DFT results

PW91 run on Pd₂LaSi (R3̄m) finished: heat of formation = -0.8 eV atom⁻¹
LDA run on Au₅Co₃ (P4mm) (remark: doubtful: it includes the strain energy of another functional's geometry) finished: heat of formation = 0.2 eV atom⁻¹
r2SCAN run on ordered In₀.₅Ga₀.₂₅Al₀.₂₅As (R3m) finished: heat of formation = -0.4 eV atom⁻¹
PBE run on Cr₄Zr₃Tb₆C (P6₃/mmc) finished: heat of formation = 0.2 eV atom⁻¹
PBE run on Ba3Sr3Ge2S2 (P-4m2) finished: heat of formation = -0.8 eV atom⁻¹
LAK run on Ta₃HfSi₄ (Pmm2) (remark: doubtful: it includes the strain energy of another functional's geometry) finished: heat of formation = -0.2 eV atom⁻¹
PBE run on Sc2HfGeO7 (Cmc21) finished: heat of formation = -2.8 eV atom⁻¹
rSCAN run on Co₃Ru₃MoTi (P4mm) (remark: doubtful: it includes the strain energy of another functional's geometry) finished: heat of formation = 0.0 eV atom⁻¹